Calculated properties

With r2SCAN+rVV10, we obtain for Ni2TeS2 [P4/mmm] a calculated energy band gap of 0.00 eV.